Compound & System & Functional & Remark & Result \\
\hline
a-InGaZnO₄ at a low density of 5.24 g/cm³ & In atom (bonded to 6 O; 3.83 Å from the defect) (the lower in coupling of 2 such) at an O vacancy holding one H (charge +1; as H on metal; the missing O was bonded to 2 In and 1 Zn; nearest metals In at 2.0 Å, In at 2.1 Å, Zn at 2.2 Å, Zn at 3.1 Å and Ga at 3.2 Å) & LAK on r²SCAN geometries & such values missed their lab check, which had only other elements; a learned potential made the glass; the sign means little, as η is near 1 & indium-115 quadrupolar coupling C_Q -82 MHz \\
amorphous mixed oxide of indium, gallium and zinc in the atomic proportions 4:2:3 & In atom (bonded to 5 O; 3.90 Å from the defect) at an O vacancy holding two H (charge 0; as two H on metals; the missing O was bonded to 3 In and 1 Zn; nearest metals Zn at 2.1 Å, In at 2.2 Å, In at 2.3 Å, In at 2.5 Å and Zn at 3.1 Å) & LAK on r²SCAN geometries & such values missed their lab check, which had only other elements; a learned potential made the glass & indium-115 quadrupolar coupling C_Q -128 MHz \\
amorphous mixed oxide of indium, gallium and zinc in the atomic proportions 3:1:2 & In atom (bonded to 6 O; 3.39 Å from the defect) at an O vacancy holding two H (charge 0; as two H on metals; the missing O was bonded to 2 In and 1 Ga; nearest metals Ga at 1.8 Å, In at 2.1 Å, In at 2.4 Å, Ga at 3.4 Å and Zn at 3.5 Å) & r²SCAN & such values missed their lab check, which had only other elements; a learned potential made the glass & indium-115 quadrupolar coupling C_Q 269 MHz; electric field gradient asymmetry parameter 0.69 \\